Computed values

an O vacancy holding one H in amorphous In-Sn-Zn oxide (In:Sn:Zn = 1:1:1) by HSE06 (relaxed in HSE06) (remark: a learned potential made the glass; not checked against measurements) -> standard deviation over sites of the reaction energy per H of filling the vacancy from H2 gas (charge 0 when empty and +1 when filled, Fermi level at the conduction band minimum) 0.38 eV, standard deviation over sites of the reaction energy per H of filling the vacancy from H2 gas (charge +2 when empty and +1 when filled, Fermi level at the conduction band minimum) 0.47 eV